| Crystal | Space group | Case | experiment | Functional | Result |
|---|---|---|---|---|---|
| NaMnF$_{3}$ | R3m, No. 160 | - | - | r2SCAN+U | maximum local magnetic moment 4.05 μ_B; magnetisation μ$_{0M}$ 0.00 T; energy advantage of parallel spin alignment over the best alternative arrangement -20 meV per magnetic atom |
| NdPaRu$_{3}$Si$_{3}$ | P4/nmm, No. 129 | nonmagnetic calculation | - | DFT-r2SCAN | mean atomic volume 18 Å³/atom |
| SrEu$_{2}$Cl$_{6}$ | P$\bar{3}$, No. 147 | - | - | r2SCAN+U, with Eu²⁺ and U = 5 eV | energy gap E$_{g}$ including the 4f states at the r2SCAN+U level 3.55 eV |
| K3Ni2O5 | P-1 | - | - | r2SCAN+U | magnetic moment per atom 0.0 Bohr magnetons per atom |
| MgCrN$_{2}$ | P6$_{3}$/mmc, No. 194 | nonmagnetic calculation | - | DFT-r2SCAN | shear elastic modulus 207 GPa; Young's modulus of elasticity 490 GPa |
| Tl$_{2}$CdHfSe$_{4}$ | I$\bar{4}$2m, No. 121 | - | - | DFT-PBEsol | mean atomic volume 27 Å³/atom |
| Gd2Co7-type Th$_{2}$Fe$_{7}$ | - | - | Th2Fe7 (Ce2Ni7 type, P63/mmc): saturation moment per atom 1.07 μB (0 K) | DFT-r2SCAN | magnetic moment per atom 1.7 Bohr magnetons per atom |
| Ba$_{2}$HgWO$_{6}$ | Fm$\bar{3}$m, No. 225 | - | - | DFT-HSE06 | calculated band gap E$_{g}$ 3.9 eV |